DFT results

optB88-vdW//r2SCAN+rVV10 gives the reaction OH* + HCOOH → O2CH* + H2O on a-Al2O3 (7.2 OH/nm²) (1.11 nm² surface unit cell) (remark: r2SCAN+rVV10 missed its lab check on barriers; includes a surface proton's move; one patch of a glass that a learned potential made; the slab has a lower form) an activation barrier (from the adsorbed state) of 0.15 eV.
rev-vdW-DF2//r2SCAN+rVV10 predicts that the reaction Sb(CH3)3(g) → Sb(CH3)2* + CH3* (dissociative adsorption) at two neighbouring rebonded atoms at a step's foot (bare Si and bare Si) on otherwise H-terminated Si(001)-(2×1) with rebonded SB steps (surface cell area 4.73 nm²) (remark: r2SCAN+rVV10 missed its lab check on barriers) has an activation barrier (from the adsorbed state) of 1.22 eV, a transition-state energy (relative to the separated reactants) of -0.28 eV and a reverse barrier of 2.77 eV.
HSE06-D3(BJ)//r2SCAN+rVV10 predicts that the reaction O-H* + Ge2H6 → O-GeH3* + GeH4 on a-SiO2 (4.1 OH/nm²) (1.45 nm² surface unit cell) (remark: r2SCAN+rVV10 missed its lab check on barriers; one patch of a glass that a learned potential made; the slab has a lower form) has an activation barrier (from the adsorbed state) of 2.18 eV and a transition-state energy (relative to the separated reactants) of 1.48 eV.
ωB97M-V//r2SCAN+rVV10 gives the ligand transfer F* + SiCl4 → Cl* + SiFCl3, which hands Cl to a top Ca atom (originally bonded to 7 F) on CaF2(111) slab (surface unit cell of 1.52 nm²) (remark: r2SCAN+rVV10 missed its lab check on barriers) an activation barrier (from the adsorbed state) of 0.37 eV, a transition-state energy (relative to the separated reactants) of -0.09 eV, a reverse barrier (from an intermediate) of 1.14 eV and an overall barrier (largest rise from any state to a later one, desorption included) of 0.50 eV.
ωB97M-V//r2SCAN+rVV10 predicts that the reaction H* + H* → H2(g) (recombinative desorption) at two neighbouring top atoms (Si-H and Si-H) on hydrogen-terminated 4H-SiC(0001) surface (surface cell area 0.98 nm²) (remark: r2SCAN+rVV10 missed its lab check on barriers; a spin crossing wasn't calculated) has an activation barrier of 3.63 eV and an overall barrier (largest rise from any state to a later one, desorption included) of 3.65 eV.
r2SCAN+rVV10 gives the reaction Ru(chd)(CO)3 → RuC9H8O3* (in which its C bonds to the surface's N; Ru(chd)(CO)3 = tricarbonyl(1,3-cyclohexadiene)ruthenium) on bare TiN(100) surface (1.16 nm² surface unit cell) (remark: this method missed its lab check on barriers; a structure isn't fully relaxed) an activation barrier (from the adsorbed state) of 0.96 eV and a transition-state energy (relative to the separated reactants) of -0.65 eV.
r2SCAN on r2SCAN+rVV10 geometries gives the reaction Si-N + H2 → Si-H + H-N of one molecule with one Si-N bond in amorphous SiOCN with 11% H (modelled as Si40O40N18C10H14) (at the bond with the lowest transition state found) (remark: barely checked against measurements; the glass is a bond-switching model; probably about 0.2 eV too low, to judge by coupled cluster on molecules) an activation barrier (from the molecule's lowest state beside the bond) of 1.90 eV.
optB88-vdW//r2SCAN+rVV10 predicts that the reaction O-H* + Ru(acac)3 → O-Ru(acac)2* + Hacac (Ru(acac)3 = tris(acetylacetonato)ruthenium) on β-Si3N4(0001) with 6.0 OH and 6.0 NH per nm² (1.50 nm² cell) (remark: r2SCAN+rVV10 missed its lab check on barriers; a lower, reacted state exists; the saddle covers only part of the step; the slab has a lower form) has an activation barrier (from the adsorbed state) of 0.99 eV.
ωB97M-V//r2SCAN+rVV10 gives the ligand transfer F* + SiCl4 → Cl* + SiFCl3, which hands Cl to a top Ti atom (originally bonded to 4 O and 2 F) on anatase TiO2(101) covered with 10.3 F per nm² (surface unit cell of 1.16 nm²) (remark: r2SCAN+rVV10 missed its lab check on barriers) an activation barrier (from the adsorbed state) of 1.48 eV, a transition-state energy (relative to the separated reactants) of 1.11 eV, a reverse barrier (from the adsorbed products) of 1.76 eV and an overall barrier (largest rise from any state to a later one, desorption included) of 1.48 eV.
HSE06-D3(BJ)//r2SCAN+rVV10 with a ωB97M-V cluster correction predicts that the reaction GeCl2(g) → GeCl2* (addition to dangling bonds; the Ge atom bridges the two sites) at two bonded surface atoms (bare Ge and bare Ge) on Si(110) with H termination away from the reaction site (surface cell area 1.25 nm²) (remark: r2SCAN+rVV10 missed its lab check on barriers; a barrierless path may exist) has an activation barrier (from the adsorbed state) of 0.22 eV, a transition-state energy (relative to the separated reactants) of -0.58 eV and a reverse barrier of 0.27 eV.
ωB97M-V//r2SCAN+rVV10 gives the reaction O-H* + Ru(PhEt)(Et-chd) → O-Ru(PhEt)(Et-chd·H)* (Ru(PhEt)(Et-chd) = (1-ethyl-1,4-cyclohexadiene)(ethylbenzene)ruthenium) on a-HfO2 (6.7 OH/nm²) (1.19 nm² surface unit cell) (remark: r2SCAN+rVV10 missed its lab check on barriers; a lower path may exist; a structure isn't fully relaxed; crowded by its periodic images; one patch of a glass that a learned potential made) an activation barrier (from the adsorbed state) of 1.42 eV and a transition-state energy (relative to the separated reactants) of -0.12 eV.
HSE06-D3(BJ)//r2SCAN+rVV10 predicts that the reaction HfCp(OMe)3 → Hf(C5H5)(OMe)2* + OMe* (HfCp(OMe)3 = (cyclopentadienyl)trimethoxohafnium) on a-Ta2O5 (4.7 OH/nm²) (1.27 nm² surface unit cell) (remark: r2SCAN+rVV10 missed its lab check on barriers; crowded by its periodic images; includes a rearrangement of the surface; one patch of a glass that a learned potential made; the saddle may be that of another motion; the slab has a lower form) has an activation barrier (from the adsorbed state) of 0.64 eV.
rev-vdW-DF2//r2SCAN+rVV10 gives the reaction 2 As (top layer) → As2(g) + a dimer vacancy (desorption of a group V dimer) at the two atoms of one dimer (bare As and bare As) on adsorbate-free Ge(001)-(2×1) (surface cell area 2.56 nm²) (remark: not checked against measurements; no saddle was found) an activation barrier of 4.00 eV.
optB88-vdW//r2SCAN+rVV10 predicts that the reaction RuCp2 → Ru(C5H5)* + C5H5* (RuCp2 = bis(cyclopentadienyl)ruthenium) on Cu(111) (clean surface) (0.88 nm² surface unit cell) (remark: r2SCAN+rVV10 missed its lab check on barriers; the saddle may be that of another motion) has an activation barrier (from the adsorbed state) of 2.61 eV and a transition-state energy (relative to the separated reactants) of 1.93 eV.